Simulation summary

Compound; System; Functional; Remark; Result
oxygen vacancy with incorporated sulfur near the interface of amorphous SiO2 on amorphous InGaZnO4, model 2; depth in a-SiO2 = 1.7 Å, relative to interface 1; HSE06; one site in one model; "net spin polarization N↑ − N↓ in charge state +2 0.00 μ_B; shortest bond distance from the S atom, to a neighbouring O, charge state +2 1.635 angstrom; IAO charge on the sulfur atom (q = +2) 0.35 e"
O vacancy close to the Si(001)/SiO2 interface; 2-coordinated site (all Si) in amorphous SiO2, 5.4 Å away from interface 2; HSE06; one site in one model; "net spin polarization N↑ − N↓ in charge state 0 0.00 μ_B; nearest Si–Si spacing across the vacancy for q = 0 2.32 angstrom"
V_O with added S near the a-Al2O3/a-InGaZnO4 interface; depth in a-InGaZnO4 = 2.4 Å, relative to interface 1; HSE06; one site in one model; "net spin polarization N↑ − N↓ in charge state +3 1 μ_B; shortest bond distance from the S atom, to a neighbouring O, charge state +3 1.561 angstrom; IAO charge on the sulfur atom (q = +3) 0.57 e; largest local magnetic moment by Hirshfeld analysis, on S, charge state +3 0.54 μ_B"
interstitial O near the interface of amorphous Al2O3 on amorphous InGa3Zn2O8; 2.9 Å into the amorphous Al2O3 from interface 2, bonded to 2 O at charge +2, bonded to 3 Al at charge -2; HSE06; one site in one model; "net spin polarization N↑ − N↓ in charge state 0 0.00 μ_B; length of the shortest bond formed by the O atom, with O, in the 0 charge state 1.459 angstrom; IAO charge on the oxygen atom (q = 0) -0.45 e"
substitutional N on a threefold-coordinated C site with three Si neighbors near the 4H-SiC/SiO2 interface (polar faces); C-face (000-1) 4H-SiC under study at interface 2 with SiO2, defect depth 0.9 Å in the 4H-SiC; HSE06; one site in one model; "net spin polarization N↑ − N↓ in charge state 0 0.00 μ_B; shortest bond distance from the N atom, to a neighbouring Si, charge state 0 1.766 angstrom; IAO charge on the nitrogen atom (q = 0) -1.04 e"
interstitial vanadium inside the layer in free-standing monolayer 2H-WSe2; -; HSE06; "the same atoms are lower as another defect; such sites, shapes and spins missed their lab check"; "M_tot (spin only, q = +1) 0.0 μ_B; minimum V–W distance for defect charge +1 2.34 angstrom; Bader charge on V (q = +1) 1.01 e; M_tot (spin only, q = 0) 1 μ_B; minimum V–W distance for defect charge 0 2.35 angstrom; Bader charge on V (q = 0) 1.00 e"